Relaxed structures from a DFT study of the gas-phase ligand exchange InF3 + SiH2I2 → InF2I + SiH2FI

They can include metastable forms and fragments. Learned potentials proposed many of the starting structures.

The products' complex (3 F, 2 H, 2 I, 1 In and 1 Si atoms, singlet), relaxed in ωB97X-D3(BJ):
9
pbc="F F F"
In -0.499 -1.74 -0.723
F -0.635 0.133 -1.337
F -2.165 -2.357 0.061
F -1.13 2.01 0.622
I 0.725 -0.607 1.596
Si 0.413 1.659 0.637
H 1.11 1.763 -0.645
H 1.033 2.481 1.697
I 1.149 -3.342 -1.908

An intermediate (3 F, 2 H, 2 I, 1 In and 1 Si atoms, singlet), relaxed in ωB97X-D3(BJ):
9
pbc="F F F"
In -0.463 -1.783 -0.821
F 0.685 -2.446 -2.223
F -0.495 0.323 -0.924
F -2.273 -2.421 -0.636
I 0.757 -1.02 1.455
Si 0.271 1.337 0.475
H -1.086 1.842 0.718
H 1.243 1.799 -0.524
I 1.36 2.369 2.48
